Task: estimate the PET-OMat-S (machine-learned potential) result for InYAl2N4 (indium yttrium aluminum nitride) in #6.
Answer: bulk elastic modulus 138 GPa

Q: What does PBE give for ScInAl2N4 (scandium indium aluminum nitride) in #156?
A: The mean atomic volume is 13.0 Å³ per atom.

Q: What does PET-MAD-S 1.6 (machine-learned potential) give for NaInClI in #123?
A: The formation energy per atom is -1.21 eV/atom.

Q: What does PBE give for TiVGeSi3 in #5 (-1.6% [001] uniaxial strain)?
A: The lattice parameter a is 4.753 angstrom, the b-axis lattice constant is 8.258 angstrom, the c-axis lattice parameter is 4.802 angstrom, the crystallographic density D_x is 5.125 g/cm³, the avg. NN distance r_NN is 2.504 angstrom and the minimum first-shell distance around Ti is 2.517 angstrom.

Q: What does PBEsol give for KLiTe in P4/nmm (+1% biaxial strain in the (001) plane)?
A: The strain energy E_s is 0.763 meV atom⁻¹ and the average in-plane stress (σ_xx + σ_yy)/2 (tensile > 0) is 0.401 GPa.

Q: What does PBEsol give for Sn2PbSi (tin lead silicide) in #160?
A: The crystallographic density D_x is 6.074 g/cm³, the avg. NN distance r_NN is 2.677 angstrom, the lattice parameter a is 4.500 angstrom, the c-axis lattice parameter is 22.11 angstrom and the average Pb-site bond length (4 nearest neighbors) is 2.774 angstrom.

Task: estimate the PBEsol result for HfTi3Si8 (hafnium titanium silicide) in #21 (biaxially strained by +2% in the (001) plane, cell otherwise fixed).
Answer: average DOS within approximately ±0.4 eV of the Fermi level 0.361 states/eV per atom and average in-plane stress (σ_xx + σ_yy)/2 (tensile > 0) 7.237 GPa

Task: estimate the PET-MAD-S 1.6 (machine-learned potential) result for ZrTiN2 (zirconium titanium nitride) in #123 (+3% [001] uniaxial strain).
Answer: softest optical mode frequency at q = 0 (negative if unstable) 163.8 cm^-1